Calculated properties

Zr$_4$Hf$_3$N$_7$ [C2/m], +3% (001) biaxial strain, out-of-plane dimension fixed / MACE-MPA-0 (machine-learned potential) / strain energy 36.29 meV per atom / mean in-plane stress (negative in compression) 14.99 GPa
Sr$_2$ZnN$_2$ [I4/mmm], (100)-plane biaxial strain: +1% / DFT (LDA) / strain energy 2.101 meV per atom / mean in-plane stress (negative in compression) 1.854 GPa
GeBi$_2$Sb$_2$Te$_7$ [P$\bar{3}$m1], +3% (0001) biaxial strain, out-of-plane dimension fixed / rev-vdW-DF2 (remark: doubtful) / strain energy 15.25 meV per atom
MgNiO2 [R-3m], +2.4% biaxial strain in the (0001) plane / MACE-MPA-0 (machine-learned potential) / strain energy 12.68 meV per atom / mean in-plane stress (negative in compression) 8.533 GPa
GaAlN2 [P3m1], -0.75% uniaxial strain along [0001] / PET-OMat-S (machine-learned potential) / strain energy 0.709 meV per atom / σ (uniaxial, tension positive) -2.611 GPa
Hf$_2$NbO$_6$ [P$\bar{3}$m1], -2.4% strain applied along the [0001] axis / MACE-MPA-0 (machine-learned potential) / strain energy 2.973 meV per atom / σ (uniaxial, tension positive) -3.691 GPa
HfPtSe$_4$ [P2/m], (100)-plane biaxial strain: -0.8% / PBE+D3(BJ) / strain energy 1.161 meV per atom / mean in-plane stress (negative in compression) -0.905 GPa
bismuth orthovanadate (BiVO$_4$) [P4/nbm], +2% (001) biaxial strain, out-of-plane dimension fixed / MACE-MPA-0 (machine-learned potential) / strain energy 7.144 meV per atom / mean in-plane stress (negative in compression) 4.188 GPa